DFT results

Calculations on SnMn2Sr2Ge (space group Imma) with DFT-PBEsol (remark: not the ground state; doubtful: the cell and its end members may not have kept one structure) yield a SrMnSn–SrMnGe mixing energy (P4/nmm endmembers as reference) of 29.77 meV atom⁻¹.